## dehydrated amorphous SiO2 surface exposing strained silicon atoms and bearing 1.4 free OH groups per square nanometer, C atom (bonded to H, N and C; one of 2 alike) of intact adsorbed pyridine, coverage 0.69 per nm²
r2SCAN on r2SCAN+rVV10 geometries results
remark: one small patch, and a learned potential made the glass; the surface is metastable, as it has a lower form; less sure, as electrons probably drifted into a level that the hole pulls down
Bader charge of C with the core hole (hole charge included): -0.67 e
adsorbate Bader electron gain in the core-hole state (overstates charge transfer): 0.15

## 4H-SiC, P-O pair (P_Si–O_i), 4H polytype, charge -1, on the Si site with 4 C at 1.88 to 1.89 Å
r2SCAN meta-GGA results
Bader charge of one C atom 4.1 Å from the defect center: -2.72 e
average net Bader charge of 3 silicon atoms at a distance of 4.4 Å from the defect centre: 2.75 e